Simulation summary

With r2SCAN+U, we obtain for NiTa2Te2O10 in P-1 (T = 300 K) a heat-carrier mean free path (median) of 29 nm, a thermal-conductivity-weighted median phonon group velocity of 2.6 km/s and a median τ of heat-carrying phonons of 11 ps.
With r2SCAN+SOC, we obtain for p-type transport in Bi2(SO4)3 in R-3 (remark: The holes are so heavy that they may hop rather than move in bands, which the calculation assumes) a maximum power factor per unit relaxation time (PF/τ) at room temperature of 7.2 ×10¹⁰ W/(m K² s), a maximum power factor per unit relaxation time (PF/τ) at 600 K of 7.6 ×10¹⁰ W/(m K² s) and a maximum power factor per unit relaxation time (PF/τ) at 900 K of 8.5 ×10¹⁰ W/(m K² s).
Calculations on K5ScO4 (potassium scandium oxide) in Pmmn with r²SCAN yield an average K vibrational frequency ωav of 136 1/cm, an average Sc vibrational frequency ωav of 307 1/cm and an average O vibrational frequency ωav of 313 1/cm.
With r²SCAN, we obtain for perovskite HoScO3 an average Ho vibrational frequency ωav of 128 1/cm, an average Sc vibrational frequency ωav of 306 1/cm and an average O vibrational frequency ωav of 414 1/cm.
Calculations on BiRhO3 (bismuth rhodium oxide) in R3c (T = 600 K) with r²SCAN yield a phonon frequency below which 50% of the heat is carried for a grain size of 100 nm of 61 1/cm and a phonon frequency below which 90% of the heat is carried for a grain size of 100 nm of 263 1/cm.
Calculations on BeGeAsP in Cc with r2SCAN+SOC (remark: The undoped crystal's own electrons and holes change the coefficient by 10 μV/K or more up to 10¹⁸ per cm³ at 900 K, and the second set's often at heavier doping and lower temperature too. Those values hang on the gap, and on giving electrons and holes the same relaxation time. r2SCAN usually makes a gap too narrow. HSE06 gives these bands a gap of 1.33 eV) yield a thermopower of the undoped material at 600 K assuming DOS-proportional scattering of 76 μV K⁻¹ and a thermopower of the undoped material at 900 K assuming DOS-proportional scattering of 10 μV K⁻¹.
With r²SCAN, we obtain for ordered AlSb0.125As0.875 in F-43m (remark: signs depend on the cell's orientation) a d14 (SHG) of -30.1 pm/V.
With r²SCAN, we obtain for orthorhombic YF3 in Pnma an average linear coefficient of thermal expansion (CTE) at 100 K of 7.3 ×10⁻⁶ K⁻¹, an average linear coefficient of thermal expansion (CTE) at 200 K of 12.7 ×10⁻⁶ K⁻¹, an average linear coefficient of thermal expansion (CTE) at room temperature of 14.8 ×10⁻⁶ K⁻¹, an average linear coefficient of thermal expansion (CTE) at 400 K of 15.6 ×10⁻⁶ K⁻¹ and an average linear coefficient of thermal expansion (CTE) at 500 K of 16.1 ×10⁻⁶ K⁻¹.
With r2SCAN and r2SCAN+rVV10, we obtain for Ag2Al2Te3Se in C2 a refractive index for light polarized at θ = 78° from z and φ = 0° from x of 2.668, a refractive index for light polarized at θ = 12° from z and φ = 180° from x of 2.710 and a nb of 2.710.
Calculations on Ca3IrN3 (calcium iridium nitride) in Cmcm (T = 600 K) with r²SCAN yield a frequency at 50% cumulative lattice thermal conductivity of 60 1/cm and a frequency at 90% cumulative lattice thermal conductivity of 198 1/cm.
With r²SCAN, we obtain for PdGaTeO6 in C2/c a maximum phonon wavenumber of 705 1/cm, a highest Γ-point LO phonon wavenumber of 705 1/cm, a ⟨ωph⟩ of 392 1/cm, a Debye temperature from the mean lattice vibrational frequency of 752 K, a largest phonon band gap of 0 1/cm and a phonon zero-point energy EZP of 72.9 meV atom⁻¹.
With r²SCAN, we obtain for Er3NiGaS7 (erbium nickel gallium sulfide) in P6_3 (T = 600 K) a lattice thermal conductivity κL in the a direction of 0.77 W/m-K, a b-axis lattice thermal conductivity of 0.77 W/m-K and a κL,c of 1.2 W/m-K.